DFT results

With r²SCAN, we obtain for YRu4P12 in Im-3 a field gradient Vzz (Y) of 0.00 ×10²¹ V/m², a field gradient Vzz (Ru) of 8.81 ×10²¹ V/m², a field gradient's asymmetry (Ru) of 0.00, a quadrupole coupling size (Ru) of 98.0 MHz, a highest NQR line (Ru) of 29.4 MHz and a field gradient Vzz (P) of -5.68 ×10²¹ V/m².